How well do first-principles methods describe NpAsS (P4/nmm)?

Lattice constant c: expt.: 8.344 Å (ZrSiS type) | calculated: DFT (PBEsol) 7.93 Å
Lattice constant a: expt.: 3.883 Å (ZrSiS type) | calculated: DFT (PBEsol) 3.797 Å